According to HSE06 with spin–orbit coupling, the In0.3125Al0.1875Ga0.5N/AlN interface grown on GaN(0001) (remark: this method failed a lab check: barrier for holes) has a hole barrier from the first layer into the second of 0.748 eV.
At the DFT-r2SCAN level, Al26Ti6O43 in R-3 shows a volume of 8.9 Å³ per atom.
According to r2SCAN+rVV10, Fm-3m Al(100) on Pna21 ZnCl2(110) (remark: this method failed a lab check: work of separation) has a work of separation of 0.386 J/m².
At the r2SCAN+rVV10 level, VN (100) on a tetragonal BaTiO3 (100) substrate shows a shortest distance across of 2.01 Å and an interface dipole of -0.488 eV.
According to DFT-r2SCAN, TiTaV3Al2C3 in R3m has a shear modulus of 146 GPa and a Young's modulus of 352 GPa.
At the r2SCAN+rVV10 level, IrO2 (110) on a TeO3 (12-32) substrate shows a shortest distance across of 1.94 Å and an interface dipole of -1.65 eV.
According to r2SCAN+rVV10 with HSE06 band edges, a PbF2 (111)/Cs2PtCl6 (111) heterostructure has a valence offset (film less substrate) of 0.150 eV and a conduction offset (film less substrate) of 2.42 eV.
At the r2SCAN+rVV10 with HSE06 band edges level, a GaP (110)/AlGaN2 (100) [wurtzite (11-20)] heterostructure shows a valence offset (film less substrate) of 1.57 eV and a conduction offset (film less substrate) of -0.607 eV.
At the r2SCAN+rVV10 level, P63/mmc La(0001) on Im-3m Mo(111) shows a work of separation of 3.15 J/m², a shortest distance across of 2.57 Å and a contact potential of -0.666 eV.
According to r2SCAN+rVV10, Fm-3m Ag(111) on P63/mmc Na3Sb(0001) (remark: this method failed a lab check: work of separation) has a work of separation of 0.694 J/m².
According to r2SCAN+rVV10, SnS2 (0001) on an AlP (110) substrate has a work of separation of 0.151 J/m², a shortest distance across of 2.14 Å and an interface dipole of 0.357 eV.
According to r2SCAN+rVV10 with HSE06 band edges, a SnO2 (100)/GdNbO4 (110) heterostructure (remark: 4f levels left out) has a valence offset (film less substrate) of -0.864 eV and a conduction offset (film less substrate) of -3.20 eV.
According to DFT-r2SCAN, CsMgNbO4 in F-43m has a net moment of 0.00 μB per atom.
At the r2SCAN+rVV10 level, Sn-ended 211 MAX-structured Zr2SnC (0001) with an Os (0001) overlayer shows a work of separation of 3.75 J/m², a work of adhesion (at most twice the metal's surface energy) of 3.75 J/m², a contact angle of 88.3 degrees and a spacing of 2.33 Å.
According to r2SCAN+rVV10 with HSE06 band edges, Fm-3m ScN(100) on P63mc ZnO(10-10) has a valence offset (film less substrate) of 1.77 eV and a conduction offset (film less substrate) of 0.176 eV.
According to DFT-r2SCAN, Hf3Ga in Pm-3m has a net moment of 0.00 μB per atom.